Calculated properties

Ba2RuN2 [I4/mmm]
functional: r2SCAN
cell parameter a: 4.165 Å
unit-cell edge length c: 13.07 Å
theoretical density: 5.914 g/cm^3
average nearest-neighbor distance: 2.251 Å

PbHfO3 [R3m], -1.5% biaxial strain in the (0001) plane
functional: HSE06
cell parameter a: 5.744 Å
unit-cell edge length c: 7.334 Å
theoretical density: 10.31 g/cm^3
average nearest-neighbor distance: 2.097 Å
shortest Pb–neighbor distance in the first coordination shell: 2.441 Å
d_max from Pb to its first coordination shell: 2.441 Å

In2Ga3NAs4 [R3m], (0001) plane strained biaxially by +2%
functional: r2SCAN
cell parameter a: 4.055 Å
unit-cell edge length c: 48.37 Å
theoretical density: 5.442 g/cm^3
average nearest-neighbor distance: 2.357 Å
shortest In–neighbor distance in the first coordination shell: 2.402 Å
d_max from In to its first coordination shell: 2.651 Å

MgZrN2 [R-3m], at 15 gigapascals
functional: r2SCAN
cell parameter a: 3.148 Å
unit-cell edge length c: 14.94 Å
theoretical density: 5.576 g/cm^3
average nearest-neighbor distance: 2.195 Å
shortest N–neighbor distance in the first coordination shell: 2.187 Å
d_max from N to its first coordination shell: 2.220 Å

Rb2AgBi [Cmcm]
functional: HSE06
cell parameter a: 11.23 Å
cell length b: 8.615 Å
unit-cell edge length c: 6.714 Å
theoretical density: 4.987 g/cm^3
average nearest-neighbor distance: 3.301 Å

Ag2SnSeTe2 [Cmc21]
functional: r2SCAN
cell parameter a: 13.55 Å
cell length b: 7.692 Å
unit-cell edge length c: 7.286 Å
theoretical density: 5.850 g/cm^3
average nearest-neighbor distance: 2.686 Å

epsilon-Ag3Sn [Pmmn], -1.5% uniaxial strain along [010]
functional: r2SCAN
remark: doubtful: the k-mesh, or the interpolation on it, may be too coarse
cell parameter a: 4.839 Å
cell length b: 5.915 Å
unit-cell edge length c: 5.238 Å
measured: Ag3Sn (Pmmn): a = 2.99, c = 4.81 Å (on the paper's own axes)

Sr2YLuAg2Se6 [Cm]
functional: PBEsol
cell parameter a: 17.85 Å
cell length b: 4.056 Å
unit-cell edge length c: 8.442 Å
theoretical density: 6.287 g/cm^3
average nearest-neighbor distance: 2.766 Å
interaxial angle β in the conventional cell: 102.6 °